{"formula": "amorphous Si3N4 with surface densities of 4.3 NH2 and 4.3 NH per nm²", "case": "reaction Mo(cht)(CO)3 → Mo(cht)(CO)2* + CO (Mo(cht)(CO)3 = tricarbonyl(cycloheptatriene)molybdenum) at a full inhibitor layer of acetic acid (bound by AcOH + NH2* → C2H3O2* + NH3; 4.3 per nm²), less one molecule per cell,, 1.16 nm² periodic slab model", "xc": "r²SCAN+rVV10", "remark": "one patch of a glass that a learned potential made; the slab has a lower form", "Bader charge of the reacting N atom at the transition state [e]": -1.95, "Bader charge of the reacting Mo atom at the transition state [e]": 1.33, "Bader charge of the reacting C atom at the transition state [e]": 1.10}